Calculated properties

crystal & space group & method & result \\
\hline
K3B6O10Cl & R3m & r²SCAN & m$_n$* parallel to the (001) plane 0.57 m_0; electron effective mass m$_e$* along the c direction 0.52 m_0 \\
ZnGeAsP & I2$_1$2$_1$2$_1$ & r²SCAN & m$_e$*[100] 0.24 m_0; m$_e$* along b 0.25 m_0; electron effective mass m$_e$* along the c direction 0.25 m_0 \\
IrBrCl$_6$ & C2/c & r²SCAN+rVV10 & m$_e$*[100] 11 m_0; m$_e$* along b 19 m_0 \\
RbK2Au3P2 & R-3m & r²SCAN+rVV10 & m$_n$* parallel to the (001) plane 0.23 m_0; electron effective mass m$_e$* along the c direction 0.82 m_0 \\
Sr$_2$AgNpS$_5$ & Cmc2$_1$ & r²SCAN & m$_e$* along b 2.3 m_0; m$_e$*[100] 17 m_0 \\
TcCl$_4$ & Pbca & r²SCAN+rVV10 & m$_e$*[100] 16 m_0; electron effective mass m$_e$* along the c direction 48 m_0 \\
CoPaTe2 & P1 & r²SCAN+rVV10 & electron effective mass along a direction 18° from [1−10] 0.58 m_0; electron effective mass along a direction 6° from [110] 1.9 m_0; electron effective mass at 17° from c* 3.5 m_0 \\
Ce$_2$PbAt$_2$ & P-3m1 & r²SCAN+rVV10 & m$_n$* parallel to the (001) plane 0.38 m_0; electron effective mass m$_e$* along the c direction 0.98 m_0 \\
Sr2SiS4 & Pnma & r²SCAN & m$_e$* along b 0.44 m_0; m$_e$*[100] 0.76 m_0; electron effective mass m$_e$* along the c direction 1.8 m_0 \\
K$_2$CdI$_2$Br$_2$ & Ama2 & r²SCAN+rVV10 & m$_e$*[100] 0.43 m_0; electron effective mass m$_e$* along the c direction 0.46 m_0; m$_e$* along b 0.55 m_0 \\
KW3Cl9 & P-31m & r²SCAN+U & m$_n$* parallel to the (001) plane 18 m_0; electron effective mass m$_e$* along the c direction 9.4 m_0 \\
C$_{10}$H$_4$O$_9$Sr$_2$ & C2/c & r²SCAN+rVV10 & electron effective mass m$_e$* along the c direction 1.6 m_0 \\
Ca2LuWO6 & C2/m & r²SCAN+U & electron mass in a direction 4° away from the perpendicular to the b–c plane 0.87 m_0; m$_e$* along b 1.4 m_0; electron effective mass in a direction tilted 4 degrees from the c axis 1.5 m_0 \\
SrRhF$_6$ & R-3 & r²SCAN & m$_n$* parallel to the (001) plane 9.7 m_0; electron effective mass m$_e$* along the c direction 7.8 m_0 \\
AcUZrS$_6$ & P-31c & r²SCAN+rVV10 & m$_n$* parallel to the (001) plane 4.8 m_0 \\
ferruccite (NaBF$_4$) & Cmcm & r²SCAN & electron effective mass m$_e$* along the c direction 0.63 m_0; m$_e$* along b 0.64 m_0; m$_e$*[100] 0.64 m_0 \\
RbKHfS3 & C2/c & r²SCAN+rVV10 & electron effective mass along a direction 14° from [10−1] 0.86 m_0; electron effective mass along a direction 10° from [101] 1.8 m_0; m$_e$* along b 2.2 m_0 \\
Rb$_2$KSbF$_6$ & R3 & r²SCAN & m$_n$* parallel to the (001) plane 3.4 m_0; electron effective mass m$_e$* along the c direction 1.7 m_0 \\
CsTmCdTe$_3$ & Cmcm & r²SCAN+rVV10 & m$_e$*[100] 0.21 m_0; electron effective mass m$_e$* along the c direction 1.1 m_0; m$_e$* along b 3.5 m_0 \\
Rb2PdI3F & Amm2 & r²SCAN+rVV10 & m$_e$* along b 0.23 m_0; electron effective mass m$_e$* along the c direction 0.62 m_0; m$_e$*[100] 5.3 m_0 \\
C$_3$H$_{12}$Ag$_2$Br$_2$N$_6$S$_3$ & P2/c & r²SCAN+rVV10 & electron effective mass along a direction 26° from [101] 0.46 m_0; m$_e$* along b 0.74 m_0; electron effective mass along a direction 34° from [100] 1.9 m_0 \\
KAuH$_3$ & I4/mmm & r²SCAN & m$_n$* parallel to the (001) plane 0.22 m_0; electron effective mass m$_e$* along the c direction 38 m_0 \\
Sr3BiMnO6 & P21/c & r²SCAN+U & electron effective mass at 4° from c* 0.39 m_0; electron effective mass along a direction 4° from [100] 0.40 m_0 \\
C$_{20}$H$_{17}$NO$_2$ & P1 & r²SCAN+rVV10 & electron effective mass along a direction 10° from [1−11] 2.3 m_0; electron effective mass along a direction 8° from [011] 6.0 m_0; electron effective mass along a direction 21° from [100] 15 m_0 \\